DFT results

ZrAl<sub>2</sub>Ge (space group I4/mmm) | r2SCAN | interband ε2 (3 eV): 28 | interband ε2 (5 eV): 11
Y<sub>4</sub>Rh<sub>3</sub>In (space group P4/mmm) | r2SCAN | mean Bader charge (Y): 1.59 e | mean Bader charge (Rh): -1.76 e | mean Bader charge (In): -1.09 e
Cu<sub>6</sub>InAl<sub>6</sub> (space group Immm) | r2SCAN | resistivity times mean free path along worst axis: 10.8 ×10⁻¹⁶ Ω m²
LaRu<sub>2</sub>Sb<sub>2</sub> (space group I4/mmm) | r2SCAN | wavelength (dip in reflectance): 450 nm | reflectance (dip in reflectance): 37 %
ScZrSi2 (space group Amm2) | r2SCAN | energy of formation: -0.91 eV/atom
LiTl₂UCl₆ (space group P2₁/c) | r²SCAN+U | energy of formation: -1.79 eV/atom
CaPd<sub>9</sub>Bi<sub>2</sub> (space group P4/mmm) | r2SCAN | states at the Fermi level: 0.26 per eV per atom
Sr<sub>2</sub>ZnO<sub>2</sub>BrCl (space group I4mm) | r2SCAN | nearest neighbours (Zn–O): 2.04 Å | nearest neighbours (Sr–O): 2.59 Å | nearest neighbours (Zn–Cl): 2.71 Å | nearest neighbours (Zn–Br): 3.04 Å
V12Sn3Bi (space group Pmmm) | r2SCAN | resistivity times mean free path along worst axis: 34.2 ×10⁻¹⁶ Ω m²
LaY<sub>4</sub>Sb<sub>5</sub> (space group Immm) | HSE06 | theoretical band gap with spin-orbit coupling: 0.00 eV
C<sub>28</sub>H<sub>24</sub>CoN<sub>18</sub> (space group P-1) | r²SCAN+rVV10 | shear modulus: 5.7 GPa | Young's modulus: 15.4 GPa | Poisson ratio: 0.35 | density: 1.60 g/cm³ | hydrostatic bulk modulus: 15.1 GPa | universal anisotropy index: 6.5
Ni5SnS (space group P4/mmm) | r2SCAN | energy of formation: -0.19 eV/atom
TiV<sub>5</sub>Mo<sub>6</sub> (space group Immm) | r2SCAN | absorption of a small sphere in water (400 to 700 nm): 10 μm²/μm³ | absorption of a small sphere in water (700 to 1350 nm): 4.2 μm²/μm³
Ba2UF8 (space group I4/mmm) | r²SCAN+U | electron density of states mass: 29 m_e | effective density of conduction states at 300 K: 3.8e+21 per cm³ | distance to the next conduction band of its spin: 0.00 eV | distance to the conduction bottom of the other spin: 1.09 eV | hole density of states mass: 28 m_e | effective density of valence states at 300 K: 3.8e+21 per cm³
Ta2Al4C5 (space group R-3m) | r2SCAN | width of hyperbolic range: 0.97 eV | mean interband ε2 from 800 to 2500 nm: 9.5
Mg<sub>2</sub>Pd<sub>3</sub>Al (space group Cmmm) | r2SCAN | electrons per atom (filled shells, Pd 4d): 9.5 | band centre from the Fermi level (filled shells, Pd 4d): -3.53 eV | electrons per atom (filled shells, Al 3p): 2.5 | band centre from the Fermi level (filled shells, Al 3p): -3.66 eV